Formula  Case  Method  Total spin magnetic moment of the cell [μ_B]  Maximum local spin moment [μ_B]
ZnPS3  neutral vacancy on the phosphorus sublattice in a sheet, supercell size: 30 atoms  LDA  1  0.252